First-principles data

Si3GeC4 [Cm], Cm order with 38% unlike pairs; r²SCAN+SOC (remark: doubtful: it includes the strain energy of another functional's geometry); energy per atom referenced to the Cm-ordered phase with 42% unlike pairs -2.440 meV atom⁻¹
triclinic Ga2AlB2As5 [P1]; revPBE0 (remark: doubtful: it includes the strain energy of another functional's geometry); energy per atom referenced to the Cm-ordered phase with 42% unlike pairs -2.451 meV atom⁻¹